First-principles data

[CHGNet 0.3.0 (machine-learned potential)] β-tridymite SiO2 (space group P63/mmc), +2.25% shear strain between [0001] and [1-100]: elastic strain energy = 1.067 meV atom⁻¹, shear stress = 0.883 GPa
[DFT (PBEsol)] Mo1 N2 Ti1 (space group P-6m2): E_form = -1.16 eV/atom